Calculated properties

CdGa2Se2Te2 (C2) / r2SCAN / total (electronic + ionic) dielectric constant 11
Cs2Bi2O5 (P1, No. 1), under uniaxial strain of -0.75% in the [100] direction / PBEsol / total (electronic + ionic) dielectric constant 13
double perovskite Ba2ScNbO6 / r2SCAN (remark: doubtful: two programs disagree under PBEsol) / total (electronic + ionic) dielectric constant 47 [experimental value: Ba2ScNbO6 (phase not stated): static permittivity 35.7 (ceramic, microwave)]
MgO (P3m1), +3.6% shear strain between [1-100] and [11-20] / r2SCAN / total (electronic + ionic) dielectric constant 6 [experimental value: unstrained MgO (NaCl type, Fm-3m): static permittivity 10 (at 1 MHz)]